When the bimolecular gas-phase exchange MoBr₄ + BCl₃ → MoBr₃Cl + BBrCl₂ is calculated with ωB97X-D3(BJ), the Mo–Cl internuclear separation for the new bond in the first-listed product is 2.22 Å, the Mayer bond order (MBO) of the newly formed Mo–Cl bond in the first product is 1.13, the partial atomic charge (Hirshfeld) on Mo in product 1 is 0.52 e, the distance between the newly bonded B and Br atoms in the second product is 1.90 Å, the Mayer bond order (MBO) of the newly formed B–Br bond in the second product is 1.34 and the net charge on B in the second product from Hirshfeld population analysis is 0.14 e.
When the gas-phase protolysis Mo(OH)3Cl + H2O → Mo(OH)4 + HCl is calculated with ωB97X-D3(BJ), the distance between the Mo and Cl atoms of the reacting bond in the first reactant is 2.29 Å, the BO_Mayer(Mo–Cl) of the reacting bond in reactant 1 is 1.02, the q(Mo) (Hirshfeld, reactant 1) is 0.83 e, the separation between the H and O atoms of the second reactant's reacting bond is 0.96 Å and the Mayer bond order of the reacting H-O bond in the second reactant is 1.00.
When the gas-phase conversion of MoO₂(OH)Cl to MoO₂(OH)₂ via protonolysis by H₂O with release of HCl is calculated with ωB97X-D3(BJ), the distance between the Mo and Cl atoms of the reacting bond in the first reactant is 2.26 Å, the BO_Mayer(Mo–Cl) of the reacting bond in reactant 1 is 0.97, the q(Mo) (Hirshfeld, reactant 1) is 0.96 e, the separation between the H and O atoms of the second reactant's reacting bond is 0.96 Å and the Mayer bond order of the reacting H-O bond in the second reactant is 1.00.
We ran ωB97X-D3(BJ) on the saddle point for the gas-phase MoCl₄F + HF → MoCl₃F₂ + HCl protonolysis reaction (doublet path) and found that its d(Mo–Cl) of the breaking bond is 2.60 Å, its Mayer bond order of the breaking Mo–Cl bond is 0.57, its d(H–F) of the breaking bond is 1.28 Å, its Mayer bond order of the breaking H–F bond is 0.31, its Mo-F distance (forming bond) is 2.06 Å and its forming-bond Mo-F Mayer BO is 0.50.